Simulation summary

crystal  symmetry  method  density [g/cm³]  mean distance to the nearest neighbour [Å]  lattice constant a [Å]  lattice constant b [Å]  lattice constant c [Å]  mean distance from Mg to its 2 nearest neighbours [Å]
InMg$_4$Pd$_2$Sr  Immm  r2SCAN meta-GGA  4.654  2.793  4.192  8.112  10.76  2.736